{"formula": "CsGeSb", "sg": "P3m1", "xc": "r²SCAN+rVV10", "calculated bandgap energy [eV]": 0.25}
{"formula": "BaSn₂Te₃", "sg": "No. 164", "xc": "HSE06 hybrid DFT", "calculated bandgap energy [eV]": 1.12}
{"formula": "Sc₂MgHfP₄", "sg": "No. 10", "xc": "HSE06 hybrid DFT", "calculated bandgap energy [eV]": 0.00}
{"formula": "GdDyS₂Cl₂", "sg": "No. 25", "xc": "r²SCAN+rVV10", "remark": "4f levels left out", "calculated bandgap energy [eV]": 3.05}